Within rev-vdW-DF2//r2SCAN+rVV10, the reaction [C7H5O2]* + HfCl4 → Cl* + [C7H5O2]HfCl3* at a full inhibitor layer of benzoic acid (bound by PhCOOH → C7H5O2* + ½ H2; 2.0 per nm²) on clean W(110) (cell footprint 1.48 nm²) (remark: not checked against measurements) is found to have an adsorbed-product state energy with respect to the isolated reactants of -0.44 eV.